DFT results

At the DFT-r2SCAN level, Ag2BiNbO6 [R3] shows a first-step weight loss due to O2 release of 2.6 %.
At the r²SCAN+U level, La2ZnNiO6 [P21/c] shows a first-step weight loss due to O2 release of 1.6 %.
At the DFT-r2SCAN level, K24Ir8O33 [Amm2] shows a first-step weight loss due to O2 release of 0.5 %.
According to r²SCAN+U, Pb2ZnNiO6 [R3] has a first-step weight loss due to O2 release of 1.7 %.
According to r²SCAN+U, Fe13Ti7O30 [P1] has a first-step weight loss due to O2 release of 1.0 %.
At the r²SCAN+U level, BiCoGeO5 [Pbam] shows a first-step weight loss due to O2 release of 1.3 %.